Computed values

## trigonal SnPtS3Te (P3m1), nitrogen replacing sulfur (N_S) (site 2 of 3), 1 in 12
revTPSS results
remark: doubtful: it includes the strain energy of another functional's geometry
energy of substitution: 3.43 eV

## CdZnSeTe (I212121), P substituting for Se (site 2 of 2), 1 in 8
DFT (PBEsol) results
energy of substitution: 1.63 eV

## L12 MnNi3, lithium replacing manganese (Li_Mn), 1 in 8
DFT (r2SCAN) results
energy of substitution: 1.25 eV

## tetragonal AgIn3As2S2 (P-4m2), phosphorus replacing arsenic (P_As), 1 in 8
hybrid DFT (HSE06) results
remark: doubtful: it includes the strain energy of another functional's geometry
energy of substitution: 0.02 eV